Calculations on rhombohedral Al₆Si₅ (R3̄c) (-1.6% biaxial strain in the (0001) plane) with HSE06 yield a strain normal to the (0001) plane of 0.844 %.
Calculations on tetragonal AuTiZr (I4mm) with r²SCAN yield a formation energy of -0.42 eV per atom.